At the PW91 level, GeSiO4 (P21/c) (remark: doubtful: the differences between the cells may be largely numerical noise or rounding) shows a harmonic mean of the directional hole effective masses of 1.308 m₀.
At the GGA-PBEsol level, Pd6TlBBi (P-6) shows a formation energy per atom of -0.20 eV per atom.